Within DFT-HSE06, a (110)-oriented surface of CsSnS3 (P-1, no. 2) (10.8 Å thick) is found to have an E_vac − E_VBM of 5.87 eV.
B_C (next to 3 Ta and 3 V) in TiTa2VC3 (R3m, no. 160) (1 in every 12 substituted) was studied in DFT-PBEsol, where its substitutional energy equals 0.47 eV.